{"formula": "cubic CdO (cadmium oxide)", "sg": "Fm-3m", "case": "(001) slab, d_slab = 9.4 Å", "xc": "PBEsol", "nearest-neighbor distance averaged over all atoms [Å]": 2.344, "height difference between the highest and lowest nuclei in the film [Å]": 7.062, "shortest interatomic contact [Å]": 2.336}
{"formula": "monoclinic PtCo", "sg": "P2/m", "case": "(001) slab, d_slab = 19.4 Å", "xc": "PBEsol", "nearest-neighbor distance averaged over all atoms [Å]": 2.549, "height difference between the highest and lowest nuclei in the film [Å]": 17.31, "shortest interatomic contact [Å]": 2.511}
{"formula": "PtAg3", "sg": "Pm-3m", "case": "(111) surface, 9.3 Å film", "xc": "PBEsol", "nearest-neighbor distance averaged over all atoms [Å]": 2.796, "height difference between the highest and lowest nuclei in the film [Å]": 6.991, "shortest interatomic contact [Å]": 2.766}
{"formula": "rhombohedral NiAl3 (nickel trialuminide)", "sg": "R-3m", "case": "(11-20) slab, d_slab = 4.2 Å", "xc": "PBEsol", "nearest-neighbor distance averaged over all atoms [Å]": 2.510, "height difference between the highest and lowest nuclei in the film [Å]": 2.887, "shortest interatomic contact [Å]": 2.378}
{"formula": "orthorhombic CuNi2Co", "sg": "Pmm2", "case": "(110) slab, d_slab = 4.0 Å", "xc": "PBEsol", "nearest-neighbor distance averaged over all atoms [Å]": 2.365, "height difference between the highest and lowest nuclei in the film [Å]": 2.154, "shortest interatomic contact [Å]": 2.299}
{"formula": "orthorhombic Ga2InN3", "sg": "Cmc21", "case": "(100) slab, d_slab = 15.0 Å", "xc": "PBE", "nearest-neighbor distance averaged over all atoms [Å]": 1.972, "height difference between the highest and lowest nuclei in the film [Å]": 13.61, "shortest interatomic contact [Å]": 1.851}
{"formula": "AgGaSSe", "sg": "Cc", "case": "(010) surface, 4.1 Å film", "xc": "PBEsol", "nearest-neighbor distance averaged over all atoms [Å]": 2.352, "height difference between the highest and lowest nuclei in the film [Å]": 3.331, "shortest interatomic contact [Å]": 2.263}
{"formula": "tetragonal CuPtZr2", "sg": "P4/mmm", "case": "(110) slab, d_slab = 7.0 Å", "xc": "PBEsol", "nearest-neighbor distance averaged over all atoms [Å]": 2.765, "height difference between the highest and lowest nuclei in the film [Å]": 4.631, "shortest interatomic contact [Å]": 2.704}
{"formula": "monoclinic Cr2VSe2Te4", "sg": "C2/m", "case": "2D sheet, layer number N = 1", "xc": "rVV10", "nearest-neighbor distance averaged over all atoms [Å]": 2.595, "thickness excluding van der Waals radii [Å]": 3.628, "lattice constant a [Å]": 3.611, "b-axis length [Å]": 18.79}
{"formula": "BiSb3Se3Te3", "sg": "Cm", "case": "sheet, 2 layers", "xc": "PBE+D3(BJ)", "nearest-neighbor distance averaged over all atoms [Å]": 2.872, "thickness excluding van der Waals radii [Å]": 17.23, "average interlayer distance d [Å]": 9.813}
{"formula": "orthorhombic K2S3 (potassium trisulfide)", "sg": "Cmc21", "case": "(100) slab, d_slab = 14.7 Å", "xc": "PBE", "nearest-neighbor distance averaged over all atoms [Å]": 2.527, "height difference between the highest and lowest nuclei in the film [Å]": 14.15, "shortest interatomic contact [Å]": 2.083}
{"formula": "TiS (titanium monosulfide)", "case": "(10-10)-oriented slab, ≈8 Å thick, S → Te substitution at the outermost S sites", "xc": "PBE", "nearest-neighbor distance averaged over all atoms [Å]": 2.460, "thickness excluding van der Waals radii [Å]": 8.660, "minimum distance d_min from a substitution site to any atom in the rest of the slab [Å]": 2.836}